Calculated properties

| Formula | Space group | Case | Method | Remark | Result |
|---|---|---|---|---|---|
| AlGa₂Mn₅ | I4/mmm, #139 | (116) slab | r²SCAN | - | surface energy per unit area 1.53 J/m^2 |
| In₆Ba | P4/nbm, #125 | (102) slab | r²SCAN | perhaps lowered by a distortion | surface energy per unit area 0.59 J/m^2 |
| GaFe₁₄Ge | Cmmm, #65 | - | r2SCAN+DMFT at 600 K with a fixed double counting | - | magnetic-ion share of the DMFT DOS at the gap edge where that share is smaller (0 if gapless or if a wide band sets the gap) 0.00 %; DMFT lasting moment m averaged over the Fe sites 1.62 μB |
| BaSnS3 | Pnma | (111) surface | r²SCAN | - | surface energy per unit area 0.44 J/m^2 |